Computed values

Formula; Space group; Case; Theory; Remark; Calculated energy band gap [eV]; measured
LaMgSi₂(110) surface; I4₁/amd, no. 141; 4.5 Å thick; HSE06; -; 0.00; -
InPd(001) surface; P2₁3, no. 198; 5.2 Å thick; LDA; -; 0.00; bulk InPd (B2, Pm-3m): band gap 0 eV (a metal, no gap)
KAsF₆; C2/m, no. 12; -; HSE06; -; 8.30; -
GaIr₄Sc₅(110) surface; P4/mmm, no. 123; 9.1 Å thick; HSE06; -; 0.00; -
Rh₂B; -; (001) slab, about 8 Å thick, with ruthenium in place of the outermost rhodium; r2SCAN; -; 0.00; -
V₃NbO₈; Pm, no. 6; -; HSE06; doubtful; 0.46; -
Ti3In3Al2; -; (10-10) film, about 13 Å thick (on the ordered crystal's own axes), with Sn for the outermost Al; HSE06; -; 0.00; -
BaSrZnBi2; Cmc21; -; HSE06; -; 0.45; -
PtMgO₃; R3c, no. 161; -; HSE06; -; 2.80; -
Rb2AgRhCl6; -; (10-10) film, about 12 Å thick (on the ordered crystal's own axes); HSE06; -; 2.96; -
BiSr₄Cs₂SbO₁₀; C2/m, no. 12; -; PBEsol; -; 1.52; -
Pb2HgSnTe2Se2; P2/m; -; HSE06; doubtful: the cells may differ in a second way, such as a distortion that only some of them made, so their differences needn't come from the stated change; 0.00; -
Al₂Ga₂TeSeS₂; Pm, no. 6; -; PBEsol+D3(BJ); -; 1.11; -
CuSc₃O(110) surface; Cmcm, no. 63; 9.4 Å thick; HISS; -; 0.00; -
WTaGe; P6̄2m, no. 189; -; r2SCAN-L; -; 0.00; -
MgCa₂Sr₂(110) surface; I4/mmm, no. 139; 11.7 Å thick; optB88-vdW; -; 0.00; -